the reaction HCOOH* → CHOH* + O* on Mo(110) precovered with 1.7 C6H6 per nm² (1.75 nm² cell) was studied in harmonic transition-state theory on r2SCAN+rVV10//rev-vdW-DF2 (remark: the same calculation in rev-vdW-DF2 missed its lab check on clean surfaces' barriers; the barrier may be too high, as the path starts above the reactants' lowest state; any barrier to entering the layer is left out), where its log10(s_r) at 300 °C, with s_r the reactive sticking coefficient without blocking by the layer equals 0.0.